DFT results

Task: estimate the r²SCAN result for AgPdF5 (space group #71).
Answer: paramagnetic Curie temperature θp 124 K